Computed values

According to DFT-r2SCAN, a (1 0 0) slab of LiRbO (Cmce) has a semi-local DFT ionization potential (IP) of 1.54 eV and an electron affinity at the semilocal level of -1.35 eV.